Computed values

r2SCAN meta-GGA gives Ni2VSn (Cmcm) a heat of formation of -0.05 eV atom⁻¹.